YbZn2As2 (P-3m1); r2SCAN (remark: doubtful); E_form: -0.8 eV/atom
Rb2KOCl (Cmcm); r2SCAN; calculated E_gap: 1.6 eV
Sc4AgIn2Ga (R-3m), (10-10) surface, 7.0 Å film; PBEsol; surface energy γ: 1.3 J/m²
BaRhCu2 (11-20) (R3m), d_slab = 6.4 Å; PBEsol; work function Φ: 3.3 eV
In3GaP2Sb2 (11-20) (R3m), d_slab = 8.6 Å; HSE06; conduction band minimum below the vacuum level: 3.6 eV
GaBP2 (11-20) (P3m1), d_slab = 7.0 Å; r2SCAN; surface energy γ: 0.5 J/m²
Y3Ru2In (P4/mmm); EV93; average DOS within approximately ±0.2 eV of the Fermi level: 0.528 states/eV per atom
In3Al3P4As2 (P3m1), neutral P-site vacancy (site 2 of 4), calculated in a cell of 36 atoms; PBEsol (remark: doubtful); total magnetization of the cell: 0.500 Bohr magnetons; maximum site-projected spin moment: 0.051 Bohr magnetons
NbSn5 (Pmma), neutral Sn-site vacancy (8-fold site), 24-atom simulation cell, Sn-rich chemical potentials; PBEsol; formation energy E_f: 1.3 eV
SrPdNiZn (11-20) (R3m), d_slab = 6.4 Å; LDA; average DOS within approximately ±0.2 eV of the Fermi level: 0.656 states/eV per atom
OsTe2 (Pnnm), (010) surface, 6.4 Å film; r2SCAN; ionization potential (IP): 5.0 eV
HfCuAl2 (P4/mmm), neutral Hf-site vacancy, calculated in a cell of 32 atoms; r2SCAN+SOC; average DOS within approximately ±0.4 eV of the Fermi level: 0.389 states/eV per atom
Zr6C3O2 (110) (C2/m), d_slab = 9.4 Å; HSE06 (remark: doubtful: it includes the strain energy of another functional's geometry); surface energy γ: 2.6 J/m²
TaMn2Ge (110) (Fm-3m), d_slab = 4.2 Å; WC; net magnetization: 1.1 μB per atom
Ga5AlP2Sb4 (P3m1), Cd substitutional on Al, 1-in-4 replacement; LDA (remark: doubtful: it includes the strain energy of another functional's geometry); ΔE_sub: 0.8 eV
UPb2TeO8 (P2_1/c); DSH; calculated maximum gap around the Fermi energy: 4.936 eV; calculated gap between the highest occupied and lowest unoccupied levels: 4.936 eV